Simulation summary

We ran r2SCAN on copper in an interstitial position (Cu_i) in orthorhombic LaInN2 (Pnma) and found that its excess volume of the cell with one added Cu atom over the pristine cell is 25.1 Å^3 and its change in the cell's net magnetic moment due to a single copper interstitial is 0.00 Bohr magnetons.
When interstitial Cu in Cd14SnSe16 (Cm) is calculated with r2SCAN+rVV10, the excess volume of the cell with one added Cu atom over the pristine cell is 19.5 Å^3 and the change in the cell's net magnetic moment due to a single copper interstitial is 0.00 Bohr magnetons.
We ran r2SCAN on interstitial Cu in Li2Zn5TiS8 (P-4) (remark: with one Li atom pushed out of its site) and found that its excess volume of the cell with one added Cu atom over the pristine cell is 1.6 Å^3.
When copper in an interstitial position (Cu_i) in orthorhombic Mg2HfSn2Se8 (P2_12_12_1) is calculated with r2SCAN+rVV10, the excess volume of the cell with one added Cu atom over the pristine cell is 7.5 Å^3 and the change in the cell's net magnetic moment due to a single copper interstitial is 0.00 Bohr magnetons.